We ran PBEsol on HSE06 geometries on a vacancy of Si in 3C-SiC in F-43m (3C polytype, charge -1, spin 3/2, about Td symmetry, nucleus: Si with 4 C at 1.83 to 1.91 Å, 1.83 Å from the atom with the most spin, mean of 12 alike) and found that its net spin on the atom (in its Voronoi cell) is 0.013 electrons.

When initially bare Ni(110), after adsorbing 5.9 H per nm² (0.68 nm² cell) is calculated with r2SCAN+rVV10 (remark: its electronic state is in doubt), the number of broken back bonds in the cell is 0.0.

When nitrogen at an interstitial site (N_i) in cubic diamond (carbon) (q = -1, n_def = 1 × 10²⁰ cm⁻³, no scattering by free carriers) is calculated with HSE06 (partly with r2SCAN force constants) + T-matrix and Boltzmann transport (remark: the same calculation in r2SCAN missed its lab check on dopants that give free carriers; from a small supercell, whose images affect the defect strongly), the reduction of the lattice thermal conductivity at 300 K is 62 % and the added thermal resistivity at 300 K is 0.61 m K/kW.

We ran r2SCAN with semicore states on the 12 Ga atoms in amorphous 4:1:1 indium-gallium-zinc oxide (no defects, quench #1) (remark: such values missed their lab check; a learned potential made the glass) and found that its mean size of the quadrupole coupling C_Q of ⁷¹Ga (over all) is 19.1 MHz, its mean size of the quadrupole coupling C_Q of ⁷¹Ga (over the 6 bonded to 4 O) is 19.2 MHz and its mean size of the quadrupole coupling C_Q of ⁷¹Ga (over the 6 bonded to 5 O) is 19.0 MHz.

We ran r2SCAN with HSE06 band edges on chromium at an interstitial site (Cr_i) in B-tantalum pentoxide (at the chemical-potential limit giving the lowest formation energy, Δμ(Cr) = 0 eV (elemental reference)) (remark: a lower state may be missing; not checked against measurements) and found that its formation energy with Fermi level at valence band top (charge +3) is -10.75 eV, its formation energy with Fermi level at valence band top (charge +2) is -6.77 eV, its formation energy with Fermi level at valence band top (charge +1) is -2.69 eV, its formation energy with Fermi level at valence band top (charge 0) is 1.56 eV and its formation energy with Fermi level in mid gap is -3.64 eV.

When an In atom (bonded to 5 O at 2.08 to 2.30 Å) in amorphous ternary oxide containing indium and zinc in a mole ratio of 1 to 5 (no defects, quench #1) is calculated with LAK on r2SCAN geometries (remark: such values missed their lab check, which had only other elements; a learned potential made the glass), the quadrupole coupling C_Q of ¹¹⁵In is 112 MHz.

We ran HSE06 ΔSCF on r2SCAN+rVV10 geometries on an F atom (no bond to the surface; accepting 3 H bonds from N) of reacted HF (split into F (with no bond to the surface) and H (on N)) on AlN(10-10), with one NH2 on each top Al and one H on each top N (coverage 1.08 per nm²) (remark: its lab check passed, but had no case like this; other products may be lower) and found that its core-level F 1s binding energy (from the vacuum level of the adsorbate-free surface, calibrated to one measured line) is 686.66 eV.

We ran r2SCAN+rVV10 on the etch step *RhBr2 + *Br → RhBr3(g) (the Rh is an adatom, and takes Br from the terrace) on Br-covered Rh(111) (4.0 Br atoms per nm² on the terrace) (0.99 nm² surface cell) (remark: not checked against measurements; r2SCAN+rVV10's magnetism here may be an artefact) and found that its reaction energy (to the adsorbed product in its lowest form found) is -0.14 eV.

When an In atom (with a share of the trapped electrons; neighbours O at 2.11, 2.14 and 2.15 Å; nearest metal Zn at 2.52 Å; 3.75 Å from the defect) at interstitial H (charge -1; as a hydroxyl; nearest metals Ga at 2.7 Å, Zn at 2.7 Å, In at 2.9 Å, In at 2.9 Å and In at 3.1 Å) in amorphous 2:2:1 indium-gallium-zinc oxide is calculated with LAK on r2SCAN geometries (remark: such values missed their lab check, which had only other elements; a learned potential made the glass; metals trap two of the electrons, and in HSE06 such forms are almost never as stable as charge +1), the quadrupole coupling C_Q of ¹¹⁵In is 308 MHz and the field-gradient asymmetry η is 0.53.

We ran r2SCAN+rVV10 on r2SCAN geometries on an Al atom dissolved interstitially in amorphous Al2SiO5 (cell average, taking the minimum-energy configuration from each cell) (remark: not checked against measurements; a learned potential made the glass; a charge between them is left out, as it didn't stay on the guest) and found that its transition level above valence band (+3/+1) is 2.70 eV.

When a Ga atom (neighbours O at 1.83, 1.86 and 1.88 Å; H at 1.57 Å; nearest metal Zn at 2.96 Å; 1.57 Å from the defect) at an O vacancy holding two H (charge +2; as one H on metal and a hydroxyl; the missing O was bonded to 2 Ga and 2 Zn; nearest metals Ga at 1.8 Å, Zn at 2.2 Å, Ga at 2.3 Å, Zn at 2.5 Å and Ga at 3.2 Å) in amorphous ternary oxide containing gallium and zinc in a mole ratio of 5 to 1 is calculated with LAK ΔSCF on r2SCAN geometries (remark: not checked against measurements; a learned potential made the glass; without the cell's charged background, about 0.2 eV higher per unit of positive charge), the core-level Ga 2p binding-energy shift (relative to its element's mean in the defect-free film) is 0.02 eV.

When R3m InGaZnO4 with 25% of the Zn atoms replaced by Y (3.1×10²¹ cm⁻³) (host crystal with unmixed Ga and Zn layers at its undoped r2SCAN lattice constants, regularly spaced neutral dopants, without spin-orbit effects) is calculated with LAK on r2SCAN geometries (remark: the same calculation in HSE06 missed its lab check), the optical effective mass of the electrons is 0.647 m_e and the unscreened plasma energy is 2.56 eV.

When a full inhibitor layer of (dimethylamino)trimethylsilane (bound by SiMe3(NMe2) → SiC5H14N* + ½ H2) on bare Mo(110) (1.54 nm² cell, 2.0 molecules per nm²) is calculated with r2SCAN+rVV10, the diameter of the widest opening once the most weakly held molecule is removed is 7.2 Å, the fraction of the surface covered by the molecules' van der Waals spheres is 0.82, the diameter of the widest opening is 1.9 Å and the mean height of the molecules' top atoms above the surface is 5.5 Å.

We ran transition-state theory on rev-vdW-DF2//r2SCAN+rVV10 on the reaction O-H* + Hf(MeCp)2Me(OMe) → O-Hf(MeCp)2(OMe)* + CH4 (Hf(MeCp)2Me(OMe) = methoxo(methyl)bis(methylcyclopentadienyl)hafnium) at a full inhibitor layer of butylphosphonic acid (bound by BuPO3H2 + OH* → PC4H10O3* + H2O; 3.3 per nm²), less one molecule per cell, on amorphous HfO2 with 6.7×10¹⁴ OH/cm² (1.19 nm² surface unit cell, gas-phase pressure of 10 Pa) (remark: not checked against measurements; an unconfirmed saddle; one patch of a glass that a learned potential made; with estimated vibrations) and found that its Arrhenius activation energy of the reaction from the adsorbed state (250 °C) is 0.92 eV, its log10 of the rate constant of the reaction from the adsorbed state in s⁻¹ (250 °C) is 2.6 and its log10 of the reaction probability per collision (250 °C) is -6.2.

We ran optB86b-vdW on a 5-layer stack of BN in Ab Bc Ab Bc Ca stacking (site order: bottom to top, uppercase = anion) (remark: not checked against measurements) and found that its lattice constant (fixed at the lone layer's) is 2.510 Å, its interlayer binding energy (per interface) is 25.54 meV/Å², its electrostatic potential step (vacuum above minus below) is 285.0 mV and its out-of-plane 2D polarization (positive upward) is 2.523 pC/m.

When the reaction O-H* + HfCp2Cl2 → O-Hf(C5H5)Cl2* + CpH (HfCp2Cl2 = dichlorobis(cyclopentadienyl)hafnium) at a full inhibitor layer of (dimethylamino)trimethylsilane (bound by SiMe3(NMe2) + H* → SiC3H9* + C2H7N; 2.8 per nm²), less one molecule per cell, on amorphous SiO2 with 4.1×10¹⁴ OH/cm² (1.45 nm² surface unit cell, gas-phase pressure of 10 Pa) is calculated with transition-state theory on HSE06-D3(BJ)//r2SCAN+rVV10 (remark: not checked against measurements; one patch of a glass that a learned potential made; the slab has a lower form; with estimated vibrations), the log10 of the net rate per site in s⁻¹, ignoring competing reactions (150 °C) is -17.6, the log10 of the net rate per site in s⁻¹, ignoring competing reactions (250 °C) is -14.9 and the log10 of the net rate per site in s⁻¹, ignoring competing reactions (350 °C) is -13.0.

We ran rev-vdW-DF2 on the band of the symmetric Zn-F stretch of F bonded to three Zn (mixed with the motion of the slab's own bonds; 6 modes per cell) on fluorinated wurtzite ZnO(0001), with 5.6 bridging F per nm² (cell area 1.1 nm²) (remark: the slab has an unscreened polarization field) and found that its mean length of the stretching bonds is 2.156 Å.

We ran r2SCAN + SOC on In3Ir in Pnma (r²SCAN geometry, c < a < b setting) and found that its ballistic conductance per area (across the (111) plane) is 0.301 ×10¹⁵ S/m².

When the gas-phase dissociation Si(iPr)Cl2 → SiCl2 + iPr is calculated with CCSD(T)//ωB97X-D3(BJ) (remark: not checked against measurements), the bond dissociation energy at 0 K is 1.76 eV.

We ran LAK on r2SCAN geometries on an O atom (bonded to 1 In and 3 Zn; 3.99 Å from the defect) at interstitial H (charge -1; as a hydroxyl; nearest metals Zn at 2.5 Å, In at 2.6 Å, In at 2.6 Å, Ga at 2.7 Å and Zn at 2.9 Å) in amorphous 5:1:6 indium-gallium-zinc oxide (remark: such values missed their lab check; a learned potential made the glass; it may ionize in a larger cell; metals trap two of the electrons, and in HSE06 such forms are almost never as stable as charge +1) and found that its quadrupole coupling C_Q of ¹⁷O is -1.95 MHz.

We ran ωB97M-V//PBE0-D3(BJ) on the gas-phase reaction Mo(OEt)6 + H2O → Mo(OH)(OEt)5 + EtOH (remark: not checked against measurements) and found that its reaction enthalpy at 298 K is 23.2 kJ/mol, its Gibbs energy of reaction at 298 K and 1 bar is 10 kJ/mol, its Gibbs energy of reaction at 500 K and 1 bar is 1 kJ/mol and its Gibbs energy of reaction at 700 K and 1 bar is -8 kJ/mol.

We ran PBE0-D3(BJ)//ωB97X-D3(BJ) on the reaction PH2Cl(g) + e⁻ → PH2(g) + Cl⁻(g) (remark: not checked against measurements) and found that its thermochemical threshold energy at 0 K is -0.21 eV.

We ran transition-state theory with Eckart tunneling on ωB97M-V//ωB97X-D3(BJ) on the gas-phase reaction Hf(CH3O)3Cp + C6H5OH → Hf(OC6H5)(CH3O)3 + CpH (second reactant: a molecular model of a phenolic hydroxyl; surface modeled: an oxidised carbon mask, or a resist) (remark: not checked against measurements; part of the path wasn't followed, so the barrier may be higher) and found that its log10 of the rate constant in cm³ molecule⁻¹ s⁻¹ (100 °C, high-pressure limit) is -23.3, its log10 of the rate constant in cm³ molecule⁻¹ s⁻¹ (200 °C, high-pressure limit) is -21.9, its log10 of the rate constant in cm³ molecule⁻¹ s⁻¹ (300 °C, high-pressure limit) is -20.9 and its log10 of the rate constant in cm³ molecule⁻¹ s⁻¹ (400 °C, high-pressure limit) is -20.2.

We ran r2SCAN with HSE06 band edges on zinc at an interstitial site (Zn_i) in silicon carbodiimide nitride in Aea2 (remark: a lower state may be missing; the host's gap may be too narrow) and found that its transition level above valence band (+2/0) is 2.65 eV and its transition level below conduction band (+2/0) is 3.12 eV.